With revPBE, we obtain for LiF in Fm-3m an electron effective mass of 0.89 mₑ.